1. unmodified copper (111), ordered monolayer of the thiol C12H10S (R-SH → RS* + ½ H2, R = biphenyl-4-yl), 3.64 molecules per nm², 1 per cell: optB88-vdW on rev-vdW-DF2 geometries (remark: not checked against measurements; noisy by about 0.05 eV) work function of the bare surface 5.08 eV